Simulation summary

bromine-modified monoclinic HfO2(-111) (formerly bare, O substituted by 2 Br, 3.1 per nm²), recoil ejection of HfBr2 from the surface, outward-normal kick to the whole HfBr2 group incl. shared ligands, 4 Hf-O and 3 Br-Hf bonds to the surface, Hf 2.50 Å below the highest atom, 1.31 nm² cell, 0 K, one trajectory, 30.62 eV recoil, departing fragment = kicked atoms plus ligands that stayed on them, minus any that broke away; r²SCAN molecular dynamics; magnetic moment within the departing fragment's atomic spheres (at 114 fs): 0.00 μB; magnetic moment within the departing fragment's atomic spheres (at 137.74 fs): 0.00 μB; magnetic moment within the departing fragment's atomic spheres (at 168.04 fs): 0.00 μB; magnetic moment within the departing fragment's atomic spheres (at 197.65 fs): 0.00 μB; magnetic moment within the departing fragment's atomic spheres (at 233.07 fs): 0.00 μB; magnetic moment within the departing fragment's atomic spheres (at 271.27 fs): 0.00 μB